First-principles data

rhombohedral HgBiAs (11-20) surface (#160), t_film = 10.0 Å by HSE (remark: doubtful: this k-mesh is coarse for a metal) -> ionization potential 4.35 eV
monoclinic GaAlS₂Se (010) surface (#8), t_film = 11.2 Å by r²SCAN -> ionization potential 6.31 eV
monoclinic Sc₃AsTe₃ (010) surface (#11), t_film = 7.9 Å by LDA -> ionization potential 5.13 eV
triclinic Cs₂ThH₂S₄ (110) surface (#2), t_film = 13.1 Å by optPBE-vdW -> ionization potential 4.92 eV